Q: What does rev-vdW-DF2 give for (CH3)2NNH2 adsorbed on Rh(111) precovered with 1.9 (EtCp) per nm² (1.57 nm² cell) (remark: this method missed its lab check on clean surfaces; the clean surface's cell may differ in width)?
A: The weakening of adsorption relative to the clean surface (positive if weaker) is 0.52 eV.